a (110)-oriented Ni₅Pt surface (space group P4/mmm) (5.5 Å film) was studied in MEAM (force field), where its surface energy σ equals 1.89 J/m2.
The (100) surface of MgHgSe2 (space group Pna21) (7.4 Å film) was studied in PBEsol, where its surface energy σ equals 0.29 J/m2.
Within HISS+SOC, the (100) surface of LuAu3 (space group Pmmn) (9.8 Å film) (remark: doubtful: it includes the strain energy of another functional's geometry) is found to have a surface energy σ of 1.15 J/m2.
Within LDA, a (001)-oriented Al₂CuPd₆ surface (space group Fmmm) (18.2 Å film) (remark: doubtful: it includes the strain energy of another functional's geometry) is found to have a surface energy σ of 1.92 J/m2.
Within MS-B86bl, the (100) surface of Pt3In (space group I4/mmm) (8.1 Å film) (remark: doubtful: it includes the strain energy of another functional's geometry) is found to have a surface energy σ of 1.54 J/m2.
Within PET-OMAD-S (machine-learned potential), a (010)-oriented CdCu₂SiSSe₃ surface (space group Cm) (4.0 Å film) is found to have a surface energy σ of 0.46 J/m2.
a (100)-oriented Al₂In₃AsSb₄ surface (space group I4̄m2) (4.5 Å film) was studied in PBEsol, where its surface energy σ equals 0.43 J/m2.
The (110) surface of Mg2Si3O8 (space group C2/m) (14.2 Å film) was studied in r²SCAN, where its surface energy σ equals 1.41 J/m2.
Within HSE06, a (001)-oriented Nb₄SbSe₈ surface (space group F4̄3m) (5.3 Å film) (remark: doubtful: it includes the strain energy of another functional's geometry) is found to have a surface energy σ of 0.26 J/m2.
The (110) surface of Ba2IrO6 (space group Fm-3m) (11.4 Å film) was studied in r²SCAN, where its surface energy σ equals 0.45 J/m2.
a (100)-oriented SnRh₂Y surface (space group I4/mmm) (8.9 Å film) was studied in r²SCAN, where its surface energy σ equals 1.21 J/m2.
The (11-20) surface of SrHOCl (space group P63mc) (6.2 Å film) was studied in r²SCAN+D4 (remark: doubtful: it includes the strain energy of another functional's geometry), where its surface energy σ equals 0.55 J/m2.
Within HSE06, the (10-10) surface of ZrTiMn4 (space group P-3m1) (8.3 Å film) (remark: doubtful: it includes the strain energy of another functional's geometry) is found to have a surface energy σ of 2.49 J/m2.
Within rev-vdW-DF2, a (110)-oriented MoW₂Ta surface (space group F4̄3m) (11.2 Å film) (remark: doubtful: it includes the strain energy of another functional's geometry) is found to have a surface energy σ of 3.39 J/m2.
Within r²SCAN, a (010)-oriented Cd₂PbSe₃ surface (space group C2/c) (12.3 Å film) is found to have a surface energy σ of 0.31 J/m2.
Within PET-OMat-S (machine-learned potential), a (010)-oriented HgSbTeI surface (space group Cm) (4.2 Å film) is found to have a surface energy σ of 0.12 J/m2.
Within PET-OMat-S (machine-learned potential), a (101̄0)-oriented Al₃NiCa₃Si₂ surface (space group P6̄2m) (17.7 Å film) is found to have a surface energy σ of 0.99 J/m2.
a (101)-oriented Pd₅ZrSc₄ surface (space group P4/mmm) (9.5 Å film) was studied in SG4 (remark: doubtful: it includes the strain energy of another functional's geometry), where its surface energy σ equals 1.79 J/m2.
a (100)-oriented PdZr₂Si₂ surface (space group Immm) (3.8 Å film) was studied in HISS (remark: doubtful: it includes the strain energy of another functional's geometry), where its surface energy σ equals 2.27 J/m2.
Within SevenNet-0 (machine-learned potential), a (001)-oriented GaPt₃Fe surface (space group C2/c) (4.4 Å film) is found to have a surface energy σ of 1.31 J/m2.
Within PBEsol, a (112̄0)-oriented Nb₄B₂SnAs surface (space group P6̄m2) (6.6 Å film) is found to have a surface energy σ of 2.75 J/m2.
a (010)-oriented Al₂Ga₃P₄Sb surface (space group Imm2) (5.9 Å film) was studied in HISS (remark: doubtful: it includes the strain energy of another functional's geometry), where its surface energy σ equals 0.95 J/m2.
Within PET-OMat-S (machine-learned potential), a (110)-oriented RuMo₂V₃ surface (space group P4/mmm) (6.4 Å film) is found to have a surface energy σ of 2.71 J/m2.
Within PBEsol, a (110)-oriented CrCs₄Te₄ surface (space group I4̄2m) (15.9 Å film) is found to have a surface energy σ of 0.21 J/m2.
Within TM, a (001)-oriented IrAsTe surface (space group P2₁/c) (9.3 Å film) (remark: doubtful: it includes the strain energy of another functional's geometry) is found to have a surface energy σ of 1.11 J/m2.
a (0001)-oriented Mo₅Ta₂ surface (space group R3̄m) (12.8 Å film) was studied in HSE06 (remark: doubtful: it includes the strain energy of another functional's geometry), where its surface energy σ equals 3.23 J/m2.
Within PBEsol, the (010) surface of CaMg3Zn (space group P21/m) (6.4 Å film) is found to have a surface energy σ of 0.78 J/m2.
Within PBEsol, the (10-10) surface of Ti6ZnAs2 (space group P-62m) (11.9 Å film) is found to have a surface energy σ of 2.13 J/m2.
The (100) surface of Ag3AsS4 (space group Pmn21) (7.7 Å film) was studied in HISS (remark: doubtful: it includes the strain energy of another functional's geometry), where its surface energy σ equals 0.26 J/m2.
Within LDA, the (10-10) surface of Hf2VC3 (space group P-3m1) (10.9 Å film) (remark: doubtful: it includes the strain energy of another functional's geometry) is found to have a surface energy σ of 3.21 J/m2.
Within HSE06, a (112̄0)-oriented Cd₃S₂Te surface (space group P3m1) (4.3 Å film) is found to have a surface energy σ of 0.22 J/m2.
Within HISS, the (010) surface of Ca6PdAu5 (space group Cmmm) (7.5 Å film) (remark: doubtful: it includes the strain energy of another functional's geometry) is found to have a surface energy σ of 0.62 J/m2.